Task: estimate the HSE06 result for triclinic Pt₇Nb (P-1, triclinic).
Answer: density of states within about 0.4 eV of the Fermi level 0.551 states/eV per atom

Task: estimate the r²SCAN result for a neutral Zr-on-Mg antisite in MgZrGa2 (P4/mmm) (32-atom cell).
Answer: density of states within about 0.4 eV of the Fermi level 0.355 states/eV per atom